Crystal	Symmetry	Case	Method	Remark	Formation enthalpy [eV]
monoclinic Mg$_4$CdZn$_3$O$_8$	Pm, #6	point defect Vac$_{\mathrm{Zn}}$ (q = 0) (site 3 of 3), vs. pure elements, 32 atoms/cell	PET-OMat-S+D3(BJ) (machine-learned potential)	-	5.9
trigonal In$_5$AlN$_5$As	P3m1, #156	point defect Vac$_{\mathrm{In}}$ (q = 0) (site 4 of 5), vs. pure elements, 36 atoms/cell	LDA	doubtful: it includes the strain energy of another functional's geometry	-0.4
hexagonal Ba$_4$Mg$_2$RhCu	P-6m2, #187	point defect Mg$_{\mathrm{Cu}}$ (q = 0), vs. pure elements, 32 atoms/cell	LDA	doubtful: it includes the strain energy of another functional's geometry	0.2
tetragonal Ba$_2$CaPd$_3$Bi$_4$	P-4m2, #115	point defect Pd$_{\mathrm{Bi}}$ (q = 0) (site 2 of 3), vs. pure elements, 30 atoms/cell	r2SCAN	-	0.9
InYAl2N4	P3m1	neutral In interstitial, under +3% of biaxial strain in the (0001) plane (on the ordered crystal's own axes), 32-atom cell, from the pure elements	r2SCAN	doubtful: it includes the strain energy of another functional's geometry	4.4
Cu3Au-type ScIr$_3$	-	point defect Vac$_{\mathrm{Sc}}$ (q = 0), supercell of 32 atoms, under scandium-rich conditions	SG4	doubtful: it includes the strain energy of another functional's geometry	5.3
tetragonal RuRhPt$_6$	P4/mmm, #123	point defect Ru$_{\mathrm{Rh}}$ (q = 0), vs. pure elements, 32 atoms/cell	HSE06	doubtful: it includes the strain energy of another functional's geometry	0.5
rhombohedral BaSrZn$_2$	R3m, #160	point defect Vac$_{\mathrm{Ba}}$ (q = 0), vs. pure elements, 28 atoms/cell	HSE06	doubtful: it includes the strain energy of another functional's geometry	1.5
trigonal Sc$_6$PtSn$_2$	P31m, #157	point defect Vac$_{\mathrm{Sc}}$ (q = 0) (14-fold site), vs. pure elements, 27 atoms/cell	HSE06	doubtful: it includes the strain energy of another functional's geometry	2.4
tetragonal YbGa$_2$Al$_2$	I4/mmm, #139	point defect N$_{\mathrm{i}}$ (q = 0), vs. pure elements, 25 atoms/cell	HSE06	doubtful: it includes the strain energy of another functional's geometry	0.4
orthorhombic Nb$_2$WSi$_6$	C222, #21	point defect Nb$_{\mathrm{W}}$ (q = 0), vs. pure elements, 36 atoms/cell	PET-MAD-S 1.6 (machine-learned potential)	-	-1.0
rhombohedral RbBrCl$_2$	R-3m, #166	point defect Vac$_{\mathrm{Rb}}$ (q = 0), vs. pure elements, 48 atoms/cell	PBEsol	-	4.7
spinel CdIn$_2$Se$_4$	-	point defect Cd$_{\mathrm{In}}$ (q = 0), vs. pure elements, 28 atoms/cell	LDA	doubtful: it includes the strain energy of another functional's geometry	1.2
orthorhombic NbWMoCo$_5$	Amm2, #38	point defect Vac$_{\mathrm{Nb}}$ (q = 0), vs. pure elements, 32 atoms/cell	PBEsol	-	3.0
tetragonal VRuCoGa	P4mm, #99	point defect Va$_{\mathrm{Ru}}$ (q = 0), vs. pure elements, 32 atoms/cell	PBEsol	-	1.7
rhombohedral ScAu$_4$Zn$_2$Al	R-3m, #166	point defect Al$_{\mathrm{Sc}}$ (q = 0), vs. pure elements, 32 atoms/cell	AM05	doubtful: it includes the strain energy of another functional's geometry	1.6
orthorhombic Mg$_2$Cd$_2$SeTe$_3$	Pmm2, #25	point defect Vac$_{\mathrm{Cd}}$ (q = 0) (next to 2 Se and 2 Te), vs. pure elements, 32 atoms/cell	r2SCAN	-	3.0
hexagonal YNi$_2$Al$_3$	P6/mmm, #191	point defect Vac$_{\mathrm{Al}}$ (q = 0) (site 1 of 2), vs. pure elements, 36 atoms/cell	r2SCAN	-	3.1
monoclinic Pb$_7$S$_4$Se$_3$	C2/m, #12	point defect Se$_{\mathrm{Pb}}$ (q = 0) (site 4 of 4), vs. pure elements, 42 atoms/cell	PET-OMAD-S (machine-learned potential)	-	2.2
hexagonal TaWCN	P-6m2, #187	point defect Vac$_{\mathrm{Ta}}$ (q = 0), vs. pure elements, 32 atoms/cell	PET-MAD-S 1.6 (machine-learned potential)	-	2.9
tetragonal Hf$_3$CN$_2$	P4/mmm, #123	point defect Vac$_{\mathrm{N}}$ (q = 0) (site 1 of 3), vs. pure elements, 48 atoms/cell	PET-OMAD-S (machine-learned potential)	-	3.8
tetragonal MgPd$_4$Zn$_2$Ga	P4/mmm, #123	point defect Ga$_{\mathrm{Zn}}$ (q = 0) (next to 4 Mg and 8 Pd), vs. pure elements, 32 atoms/cell	r²SCAN+rVV10	-	-0.1
Zr4GaN3	P63/mmc	neutral Zr vacancy (3-fold site), 48-atom cell, from the pure elements	SevenNet-l3i5 (machine-learned potential)	-	2.9
CdZn4SSe4	I-4m2	neutral Zn vacancy (next to 4 Se), 30-atom cell, from the pure elements	r2SCAN	-	3.8